Task: estimate the r2SCAN meta-GGA result for the (In_Ga–Beᵢ) defect complex in wurtzite gallium(III) nitride [P6₃mc] (charge +2).
Answer: average net Bader charge of 3 gallium atoms at a distance of 3.9 Å from the defect centre 1.59 e and Bader charge of one N atom 4.6 Å from the defect center -1.61 e

Q: What does r2SCAN meta-GGA give for interstitial Ga in OH-containing a-SiO₂ at one OH group per six Si (charge +3, mean over cells' lowest sites) (remark: the glass is a bond-switching model)?
A: The QB(Ga) is 2.06 e and the M_tot is 0.0 Bohr magnetons.

Q: What does r2SCAN meta-GGA give for Ga on Ta's site in amorphous Cu50Ta50 (mean over sites) (remark: a learned potential made the glass)?
A: The QB(Ga) is -0.35 e, the VB(Ga) is 15.6 Å³, the magnetic moment of Ga is 0 Bohr magnetons and the separation of the gallium atom from its closest neighbor is 2.49 Å.

Task: estimate the r2SCAN meta-GGA result for the (In_Ga–Oᵢ) defect complex in beta-gallia [C2/m] (charge -2, on the O site with 3 Ga at 1.84 to 1.94 Å and the Ga site with 6 O at 1.94 to 2.07 Å, atom: Ga with 5 O at 1.88 to 1.94 Å, 1.9 Å from the defect).
Answer: ground-state partial charge on gallium from Bader analysis 1.95 e and Ga Bader charge variation ΔQ with respect to the perfect lattice 0.04 e

Task: estimate the r2SCAN meta-GGA result for the (S_P–Hᵢ) defect complex in zinc-blende gallium(III) phosphide [F-43m] (charge 0, atom: Ga with 1 H at 1.62 Å and 3 P at 2.33 Å, 1.6 Å from the defect).
Answer: ground-state partial charge on gallium from Bader analysis 0.84 e and Ga Bader charge variation ΔQ with respect to the perfect lattice 0.04 e

Task: estimate the r2SCAN meta-GGA result for interstitial Ga in amorphous Ni₅₅W₄₅ (relaxed from the largest voids, mean over sites) (remark: a learned potential made the glass).
Answer: Bader partial charge of gallium at rest, not at the saddle point 0.10 e, volume enclosed by the zero-flux surfaces around Ga at its equilibrium site 12.5 Å³, m_Ga at the local minimum 0 Bohr magnetons and relaxed NN distance around Ga 2.36 Å

Q: What does r2SCAN meta-GGA give for Ga_Sc in AlSc [Pm-3m]?
A: The net Bader charge of gallium is -0.96 e, the local magnetic moment on Ga is 0 Bohr magnetons, the defect relaxation volume is -3.3 Å³, the minimum Ga-Al distance is 2.76 Å and the minimum Ga-Sc distance is 3.12 Å.

Task: estimate the r2SCAN meta-GGA result for one excess Ga atom in hydrogenated a-SiCN at 21 at.% H (charge 0, mean over cells' lowest sites) (remark: the glass is a bond-switching model; the guest binds to a flaw of the glass in some cells).
Answer: QB(Ga) 0.70 e

Task: estimate the r2SCAN meta-GGA result for an additional atom of gallium in dinickel silicide (Ni₂Si) [Pnma] (having taken the site of one Si, which it pushed off).
Answer: net Bader charge of gallium 0.45 e, local magnetic moment on Ga 0 Bohr magnetons, defect relaxation volume 20.5 Å³, minimum Ga-Ni distance 2.34 Å and minimum Ga-Si distance 2.64 Å

Task: estimate the r2SCAN meta-GGA result for Ga_V in divanadium nitride (V₂N) [P-31m].
Answer: net Bader charge of gallium 0.31 e, local magnetic moment on Ga 0 Bohr magnetons, defect relaxation volume 2.7 Å³, minimum Ga-N distance 2.12 Å and minimum Ga-V distance 2.63 Å

Q: What does r2SCAN meta-GGA give for Ga_Cu in a-Cu₅₀Zr₅₀ (mean over sites) (remark: a learned potential made the glass)?
A: The QB(Ga) is -1.20 e, the VB(Ga) is 20.1 Å³, the magnetic moment of Ga is 0 Bohr magnetons and the separation of the gallium atom from its closest neighbor is 2.48 Å.

Q: What does r2SCAN on r2SCAN+rVV10 geometries give for a Ga atom (in Cl3Ga; bonded to 3 Cl, and to O of the surface; one of 2 alike) of reacted Ga2Cl6 (split into 2 × Cl3Ga (on O)) on hydroxylated α-Al2O3(0001), with 15.3 bridging OH per nm² (coverage 0.73 per nm²) (remark: other products may be lower)?
A: The Bader effective charge of gallium in the ground state is 1.67 e, the Bader charge of Ga with the core hole (hole charge included) is 1.98 e and the screening electrons gained by the adsorbate with the core hole (Bader count, which overstates charge transfer) is 0.19.

Task: estimate the r2SCAN meta-GGA result for the (Ga_Hf–N_O) defect complex in ordered Hf₀.₅Zr₀.₅O₂ [Pc] (polar orthorhombic phase, Hf and Zr in alternate (001) planes, charge +2, on the O site with 2 Hf at 2.12 to 2.24 Å and 2 Zr at 2.15 to 2.26 Å, atom: Ga with 4 O at 1.85 to 2.02 Å and 1 N at 1.96 Å, part of the defect).
Answer: ground-state partial charge on gallium from Bader analysis 1.91 e

Task: estimate the r2SCAN meta-GGA result for the (Be_Ga–Ga_As) defect complex in zinc-blende gallium(III) arsenide (charge -1, atom: Ga with 3 Ga at 2.38 Å, part of the defect).
Answer: ground-state partial charge on gallium from Bader analysis 0.06 e and Ga Bader charge variation ΔQ with respect to the perfect lattice -0.61 e

Q: What does r2SCAN on r2SCAN+rVV10 geometries give for a Ga atom (in CH5GaN; bonded to N and C, and to 2 O of the surface) of the adsorbed product of the step O-GaMe2* + NH3 → O-GaMe(NH2)* + CH4 (earlier: GaMe3 binds at O-H and loses Me as CH4) on α-cristobalite SiO₂(101) with 4.9 Q³ silanols/nm² (coverage 0.61 per nm²) (remark: the product may have lower forms)?
A: The Bader effective charge of gallium in the ground state is 1.62 e, the Bader charge of Ga with the core hole (hole charge included) is 1.97 e and the screening electrons gained by the adsorbate with the core hole (Bader count, which overstates charge transfer) is 0.26.

Task: estimate the r2SCAN on r2SCAN+rVV10 geometries result for a Ga atom (in C2H5Ga; bonded to C, and to 3 Pt of the surface) of reacted GaEt3 (split into C2H5Ga (on Pt) and 2 × C2H5 (on Pt)) on bare Pt(111) (coverage 0.94 per nm²) (remark: other products may be lower).
Answer: Bader effective charge of gallium in the ground state 0.98 e, Bader charge of Ga with the core hole (hole charge included) 1.02 e and screening electrons gained by the adsorbate with the core hole (Bader count, which overstates charge transfer) 0.94